## Al₄Rh₅Ti₃ in Pmm2, lattice fixed to that of Ti₃Co₅Al₄
BEEF-vdW results
DOS near EF (about ±0.4 eV): 0.557 states/eV per atom

## CoVO4 in Cmmm, -2% biaxial strain in the (100) plane
DFT (PBEsol) results
cell volume per atom: 9 Å^3/atom

## FeBaSbO₆ in P312
DFT (PBEsol) results
cell volume per atom: 14 Å^3/atom

## MgCdPd4Ga2 in P4/mmm
MACE-MPA-0 (machine-learned potential) results
remark: without LO-TO splitting
highest Γ-point phonon frequency: 268 1/cm